We ran GAM on titanium replacing vanadium in V2W (space group I4/mmm) (1 in 18) (remark: doubtful: it includes the strain energy of another functional's geometry) and found that its substitution energy is 0.4 eV.
We ran r2SCAN-L on gold replacing nickel in CaNi2Cu4 (space group I4/mmm) (1 in 8) (remark: doubtful: it includes the strain energy of another functional's geometry) and found that its substitution energy is -0.4 eV.
We ran SCAN+rVV10 on tin replacing gallium (site 1 of 2) in Ga2AlN3 (space group P31m) (1 in 12) (remark: doubtful: it includes the strain energy of another functional's geometry) and found that its substitution energy is 3.8 eV.
We ran PET-OMat-S (machine-learned potential) on phosphorus replacing boron in Co21Ga2B6 (space group Fm-3m) (1 in 6) and found that its substitution energy is -0.5 eV.
We ran SevenNet-l3i5 (machine-learned potential) on cadmium replacing gallium (site 2 of 2) in beta-Ga2Se3 (1 in 20) and found that its substitution energy is 0.6 eV.
When Ti substituting for Pt in a sheet of PtTe2 (1 in 12) is calculated with WC (remark: doubtful: it includes the strain energy of another functional's geometry), the substitution energy is -0.9 eV.
We ran BEEF-vdW on hydrogen replacing fluorine in BaSrAg2Te2F2 (space group P4mm) (1 in 8) (remark: doubtful: it includes the strain energy of another functional's geometry) and found that its substitution energy is 5.2 eV.
When aluminum replacing zinc (6-fold site) in SrZn5 (space group P6/mmm) (1 in 30) is calculated with PET-OMat-S (machine-learned potential), the substitution energy is 0.1 eV.
When sulfur replacing arsenic (next to 4 Ga) in Ga5Al3N6As2 (space group P3m1) (1 in 6) is calculated with r2SCAN+SOC, the substitution energy is -2.3 eV.
We ran vdW-DF3-opt1 on tellurium replacing selenium (2-fold site) in Ga5P3Se3 (space group Pm) (1 in 9) (remark: doubtful: it includes the strain energy of another functional's geometry) and found that its substitution energy is 0.7 eV.
We ran GGA-PBEsol on yttrium replacing calcium (15-fold site) in Ca3Cu8Ga3 (space group P-1) (1 in 6) and found that its substitution energy is -0.8 eV.
We ran r2SCAN+SOC on sodium replacing niobium (site 1 of 3) in 4H-NbSe2 (1 in 16) (remark: doubtful: it includes the strain energy of another functional's geometry) and found that its substitution energy is 2.8 eV.
We ran r2SCAN meta-GGA on Co substituting for Si (site 1 of 3) in open-framework Si (Si24) (space group Cmcm) (1 in 60) and found that its substitution energy is 2.2 eV.
When antimony replacing silicon (next to 3 Co and 1 Ni) in Hf2CoNiSi2 (space group R3m) (1 in 8) is calculated with SevenNet-l3i5 (machine-learned potential), the substitution energy is 0.5 eV.
When Zn substituting for Mg in BaCaMg (space group I4mm) (1 in 9) is calculated with r2SCAN+SOC (remark: doubtful: it includes the strain energy of another functional's geometry), the substitution energy is -0.2 eV.
We ran MACE-MPA-0 (machine-learned potential) on B substituting for N (next to 3 Ta and 2 Y) in YTa2N4 (space group Cmcm) (1 in 24) and found that its substitution energy is 3.9 eV.
We ran MACE-MPA-0 (machine-learned potential) on zirconium replacing titanium in TiMn2Pt (space group P4/mmm) (1 in 8) and found that its substitution energy is 0.3 eV.
When bismuth replacing molybdenum in wolframite-type MgMoO4 (space group P2/c) (1 in 4) is calculated with DFT-LDA (remark: doubtful: it includes the strain energy of another functional's geometry), the substitution energy is 7.1 eV.
When tellurium replacing bromine in AuSe6Br2 (space group P-1) (1 in 6) is calculated with PET-OMAD-S (machine-learned potential) (remark: doubtful: it includes the strain energy of another functional's geometry), the substitution energy is 0.6 eV.
When strontium replacing potassium in KReO4 (space group C2/c) (1 in 4) is calculated with LAK (remark: doubtful: it includes the strain energy of another functional's geometry), the substitution energy is -1.7 eV.
When Re substituting for W in TiNbWAl5 (space group P4/mmm) (1 in 4) is calculated with OFR2 (remark: doubtful: it includes the strain energy of another functional's geometry), the substitution energy is 0.1 eV.
We ran r2SCAN+rVV10 on cadmium replacing palladium (next to 4 Hf and 8 Pd) in ScHfPd6 (space group P4/mmm) (1 in 24) (remark: doubtful) and found that its substitution energy is 0.8 eV.
We ran r2SCAN meta-GGA on oxygen replacing sulfur in kesterite Cu2ZnSnS4 (1 in 16) and found that its substitution energy is -0.5 eV.
We ran GGA-PBEsol on In substituting for Ga in Ga2Al2AsSb3 (space group P-4m2) (1 in 8) and found that its substitution energy is 0.1 eV.